Simulation summary

## tetragonal CaTiFe₃P₃ (P4/nmm, #129), non-spin-polarized
r2SCAN+rVV10 results
calculated density: 5.36 g/cm³
atomisation energy per atom: 4.82 eV per atom
electronic DOS g(EF): 0.60 per eV per atom

## orthorhombic CsThBrCl₃F (Pnma, #62)
r2SCAN+rVV10 results
calculated density: 3.70 g/cm³
atomisation energy per atom: 4.64 eV per atom

## monoclinic LiZnBO₃ (Cc, #9)
DFT (r2SCAN) results
formation enthalpy: -2.25 eV per atom

## CaNi2GaO6 (C2/m)
hybrid DFT (HSE06) results
computed direct band gap: 0.70 eV

## trigonal Rh₂UO₆ (P-31m, #162)
r2SCAN+U results
bulk modulus K: 225 GPa

## Li4Fe3CrO8 (R-3m), element: Fe
r2SCAN+U+V results
average linear-response Hubbard U (r2SCAN): 4.69 eV
r2SCAN linear-response inter-site V averaged over the ligands: 0.75 eV

## rhombohedral InAsF₆ (R-3, #148)
hybrid DFT (HSE06) results
computed VBM–CBM gap: 4.58 eV

## hexagonal LiPbLuF₆ (P-6, #174)
hybrid DFT (HSE06) results
computed VBM–CBM gap: 5.58 eV

## orthorhombic PdPtSe₂ (Pmna, #53)
r2SCAN+rVV10 results
calculated density: 8.90 g/cm³
energy relative to competing phases: 53 meV per atom
atomisation energy per atom: 4.32 eV per atom

## cubic MgNi₄Ga₃ (Im-3m, #229)
DFT (r2SCAN) results
magnetic moment: 0.00 μ_B/atom

## β-Be₃N₂
r2SCAN+rVV10 results
magnetic moment: 0.00 μ_B/atom

## hexagonal Ti₃N (P6₃22, #182)
DFT (PBE) results
magnetic moment: 0.00 μ_B/atom